DFT results

- amorphous HfO2 surface with an OH density of 6.7 nm⁻², reaction Hf(NO3)4 → Hf(NO3)3* + NO3* at a full inhibitor layer of aniline (bound by aniline + OH* → C6H6N* + H2O; 4.2 per nm²), less one molecule per cell,, supercell area 1.19 nm², p_gas = 10 Pa: transition-state theory on r2SCAN+rVV10 (remark: not checked against measurements; from a constrained structure, not a true saddle; one patch of a glass that a learned potential made; the product can fall back, so it assumes a further step that takes 1 s; with estimated vibrations) log10 of the net rate per site in s⁻¹ at 150 °C, for this reaction in the absence of competing ones -6.4, log10 of the net rate per site in s⁻¹ at 250 °C, for this reaction in the absence of competing ones -8.2, log10 of the net rate per site in s⁻¹ at 350 °C, for this reaction in the absence of competing ones -9.5
- bare W(110), reaction Mo(NMe2)4 → C8H23MoN4* + H* (by C-H scission; Mo(NMe2)4 = tetrakis(dimethylamido)molybdenum) at a full inhibitor layer of butanethiol (bound by BuSH → C4H9S* + ½ H2; 6.1 per nm²), 1.48 nm² cell, gas at 10 Pa: transition-state theory on r2SCAN+rVV10 (remark: not checked against measurements; from a constrained structure, not a true saddle; the final products' energy is unknown; with estimated vibrations) log10 of the net rate per site in s⁻¹ at 150 °C, for this reaction in the absence of competing ones -90.0, log10 of the net rate per site in s⁻¹ at 250 °C, for this reaction in the absence of competing ones -74.0, log10 of the net rate per site in s⁻¹ at 350 °C, for this reaction in the absence of competing ones -63.1
- amorphous SiO2 surface with an OH density of 4.1 nm⁻², reaction [C8H17O3P]H* + Hf(NMe2)4 → [C8H17O3P]Hf(NMe2)3* + HNMe2 (Hf(NMe2)4 = tetrakis(dimethylamido)hafnium) at a full inhibitor layer of octylphosphonic acid (bound by OctPO3H2 + OH* → PC8H18O3* + H2O; 4.1 per nm²), supercell area 1.45 nm², p_gas = 10 Pa: transition-state theory on optB88-vdW//r2SCAN+rVV10 (remark: not checked against measurements; a product has no bond to the surface, and might desorb; one patch of a glass that a learned potential made; other bonds change too; the slab has a lower form; with estimated vibrations) log10 of the net rate per site in s⁻¹ at 150 °C, for this reaction in the absence of competing ones -16.0, log10 of the net rate per site in s⁻¹ at 250 °C, for this reaction in the absence of competing ones -14.0, log10 of the net rate per site in s⁻¹ at 350 °C, for this reaction in the absence of competing ones -12.6
- bare Ru(0001) slab, reaction HfCp2Me2 → C12H15Hf* + H* (by C-H scission; HfCp2Me2 = bis(cyclopentadienyl)dimethylhafnium) at a full inhibitor layer of bis(dimethylamino)dimethylsilane (bound by SiMe2(NMe2)2 → SiC6H17N2* + ½ H2; 1.9 per nm²), supercell area 1.57 nm², p_gas = 10 Pa: transition-state theory on rev-vdW-DF2//r2SCAN+rVV10 (remark: not checked against measurements; an unconfirmed saddle; assumes that the H is carried off; the inhibitors move aside, over an unknown barrier; with estimated vibrations) log10 of the net rate per site in s⁻¹ at 150 °C, for this reaction in the absence of competing ones -13.6, log10 of the net rate per site in s⁻¹ at 250 °C, for this reaction in the absence of competing ones -11.6, log10 of the net rate per site in s⁻¹ at 350 °C, for this reaction in the absence of competing ones -10.3
- bare TiN(100) surface, reaction Hf(MeCp)2Me2 → Hf(MeCp)2Me* + Me* (Hf(MeCp)2Me2 = dimethylbis(methylcyclopentadienyl)hafnium), supercell area 1.78 nm², p_gas = 10 Pa: transition-state theory on rev-vdW-DF2//r2SCAN+rVV10 (remark: this method missed its lab check on sticking probabilities; from a constrained structure, not a true saddle; its electronic state is in doubt; the product can fall back, so it assumes a further step that takes 1 s; with estimated vibrations) log10 of the net rate per site in s⁻¹ at 150 °C, for this reaction in the absence of competing ones -8.6, log10 of the net rate per site in s⁻¹ at 250 °C, for this reaction in the absence of competing ones -10.0, log10 of the net rate per site in s⁻¹ at 350 °C, for this reaction in the absence of competing ones -10.9, log10 of the net rate per site in s⁻¹ at 450 °C, for this reaction in the absence of competing ones -11.5
- β-Si3N4(0001) with 6.0 Si-H/nm² and 6.0 NH/nm², reaction N-H* + Hf(NMe2)4 → N-Hf(NMe2)3* + HNMe2 (Hf(NMe2)4 = tetrakis(dimethylamido)hafnium), supercell area 1.50 nm², p_gas = 10 Pa: transition-state theory on HSE06-D3(BJ)//r2SCAN+rVV10 (remark: r2SCAN+rVV10 missed its lab check on sticking probabilities) log10 of the net rate per site in s⁻¹ at 150 °C, for this reaction in the absence of competing ones -8.2, log10 of the net rate per site in s⁻¹ at 250 °C, for this reaction in the absence of competing ones -8.0, log10 of the net rate per site in s⁻¹ at 350 °C, for this reaction in the absence of competing ones -7.8, log10 of the net rate per site in s⁻¹ at 450 °C, for this reaction in the absence of competing ones -7.7
- bare Cu(111), reaction HfCp(NMe2)3 → C11H22HfN3* + H* (by C-H scission; HfCp(NMe2)3 = (cyclopentadienyl)tris(dimethylamido)hafnium) at a full inhibitor layer of octylphosphonic acid (bound by OctPO3H2 → PC8H18O3* + ½ H2; 5.4 per nm²), less one molecule per cell,, 1.48 nm² cell, gas at 10 Pa: transition-state theory on optB88-vdW//r2SCAN+rVV10 (remark: not checked against measurements; a surface atom is drawn up, over an unknown barrier; from a constrained structure, not a true saddle; its electronic state is in doubt; the final products' energy is unknown; the reference layer relaxed to a lower form; with estimated vibrations) log10 of the net rate per site in s⁻¹ at 150 °C, for this reaction in the absence of competing ones -47.0, log10 of the net rate per site in s⁻¹ at 250 °C, for this reaction in the absence of competing ones -38.5, log10 of the net rate per site in s⁻¹ at 350 °C, for this reaction in the absence of competing ones -32.7
- amorphous Al2O3 with 7.2 OH per nm² after the reaction O-H* + Ru(C6H6)(chd) → O-Ru(C6H6)(chd·H)*, reaction Ru(C6H6)(chd·H)* + H2 → RuH(C6H6)* + chd·H2, supercell area 1.11 nm², p_gas = 10 Pa: transition-state theory on rev-vdW-DF2//r2SCAN+rVV10 (remark: not checked against measurements; a higher saddle may lie on the way; a lower path may exist; one patch of a glass that a learned potential made; the slab has a lower form) log10 of the net rate per site in s⁻¹ at 150 °C, for this reaction in the absence of competing ones -10.7, log10 of the net rate per site in s⁻¹ at 250 °C, for this reaction in the absence of competing ones -7.2, log10 of the net rate per site in s⁻¹ at 350 °C, for this reaction in the absence of competing ones -4.8, log10 of the net rate per site in s⁻¹ at 450 °C, for this reaction in the absence of competing ones -3.1